* Cr3Si-type Mo$_3$Al: DFT-HSE06 formation energy -0.24 eV per atom
* ScAu$_2$Zn (P4/mmm): DFT-r2SCAN formation energy -0.60 eV per atom